a-SiO2 slab with 4.1 surface OH per nm², reaction W(CO)6 → W(CO)5* + CO at a full inhibitor layer of (dimethylamino)trimethylsilane (bound by SiMe3(NMe2) + H* → SiC3H9* + C2H7N; 2.8 per nm²), slab cell with a surface area of 1.45 nm²; HSE06-D3(BJ)//r²SCAN+rVV10 (remark: not checked against measurements; an unconfirmed saddle; one patch of a glass that a learned potential made; the slab has a lower form); saddle-point energy relative to the isolated reactants 1.60 eV; activation energy from the adsorbed state 2.24 eV; shift of the transition-state energy by the inhibitor, inhibited less uninhibited surface, each at its best site 1.15 eV